| compound | symmetry | method | result |
|---|---|---|---|
| BiKrF7 | P2_1/c | r2SCAN+rVV10 | modulus of the krypton nuclear quadrupole coupling e²Qq/h 1055 MHz; maximum krypton nuclear quadrupole resonance (NQR) frequency 176 MHz |
| PdKBrF2 | Cmcm | DFT (r2SCAN) | modulus of the bromine nuclear quadrupole coupling e²Qq/h 290 MHz; maximum bromine nuclear quadrupole resonance (NQR) frequency 145 MHz; V_zz(F) 15.4 ×10²¹ V/m²; η of the EFG at F 0.00 |
| Nb2SbO6 | C2/c | DFT (r2SCAN) | modulus of the antimony nuclear quadrupole coupling e²Qq/h 464 MHz; maximum antimony nuclear quadrupole resonance (NQR) frequency 135 MHz |
| Ti2HgSrO6 | C2/c | DFT (r2SCAN) | modulus of the titanium nuclear quadrupole coupling e²Qq/h 13.4 MHz; maximum titanium nuclear quadrupole resonance (NQR) frequency 2.74 MHz |